When H_ad–Fe_Mo complex, free-standing 2H-phase MoS₂ single layer is calculated with rev-vdW-DF2, the preferred charge state when the Fermi level lies at the middle of the band gap is 0.00 e.
We ran HSE06 on an adatom of Se on free-standing monolayer 1T-PtSe2 and found that its preferred charge state when the Fermi level lies at the middle of the band gap is 0.00 e and its only stable charge state is 0.00 e.
When interstitial O inside the layer in free-standing monolayer 2H-WSe2 is calculated with dielectric-dependent range-separated hybrid r2SCAN (remark: a charge is only barely stable), the preferred charge state when the Fermi level lies at the middle of the band gap is 0.00 e, the upper limit of the stable charge-state range is 0.00 e and the lowest stable charge state is -1 e.
We ran dielectric-dependent range-separated hybrid r2SCAN on adsorbed S atom (S_ad) on free-standing monolayer 1T-SnS₂ and found that its preferred charge state when the Fermi level lies at the middle of the band gap is 0.00 e, its upper limit of the stable charge-state range is 2 e and its lowest stable charge state is 0.00 e.
When chlorine substituting for selenium in a free-standing 2H Janus MoSSe single layer is calculated with rev-vdW-DF2 (remark: a further charge may be stable), the preferred charge state when the Fermi level lies at the middle of the band gap is 1 e.
We ran dielectric-dependent range-separated hybrid r2SCAN on Zr-site Re in free-standing 1T-ZrSe₂ single layer and found that its preferred charge state when the Fermi level lies at the middle of the band gap is 0.00 e, its upper limit of the stable charge-state range is 0.00 e and its lowest stable charge state is -2 e.
We ran dielectric-dependent range-separated hybrid r2SCAN on substrate-free 1L 2H-WS₂ containing an intralayer Ti interstitial and found that its preferred charge state when the Fermi level lies at the middle of the band gap is 0.00 e, its upper limit of the stable charge-state range is 1 e and its lowest stable charge state is -1 e.
When 2H-MoTe₂ (monolayer, free-standing), defect: NH_Te is calculated with HSE06 (remark: a charge is only barely stable), the preferred charge state when the Fermi level lies at the middle of the band gap is 0.00 e, the upper limit of the stable charge-state range is 0.00 e and the lowest stable charge state is -1 e.
We ran r2SCAN+rVV10 on a vacancy of Cl in free-standing monolayer ZrNCl (β) and found that its preferred charge state when the Fermi level lies at the middle of the band gap is 1 e.
We ran HSE06 on the Au adatom on free-standing monolayer SnSe (puckered) and found that its preferred charge state when the Fermi level lies at the middle of the band gap is 1 e, its upper limit of the stable charge-state range is 1 e and its lowest stable charge state is -1 e.
We ran r2SCAN+rVV10 on tungsten substituting for sulfur in a free-standing 2H Janus WSSe single layer and found that its preferred charge state when the Fermi level lies at the middle of the band gap is 0.00 e.
We ran r2SCAN+rVV10 on O on Se's site beside a vacancy of Se across the layer in free-standing monolayer 2H-MoSe2 and found that its preferred charge state when the Fermi level lies at the middle of the band gap is 0.00 e.
When Hf-site Ta in free-standing 1T-HfS₂ single layer is calculated with r2SCAN+rVV10, the preferred charge state when the Fermi level lies at the middle of the band gap is 1 e.
We ran r2SCAN+rVV10 on S-site N in free-standing 1T-ZrS₂ single layer and found that its preferred charge state when the Fermi level lies at the middle of the band gap is -1 e.
When the S adatom defect in free-standing monolayer h-BN is calculated with rev-vdW-DF2, the preferred charge state when the Fermi level lies at the middle of the band gap is 0.00 e.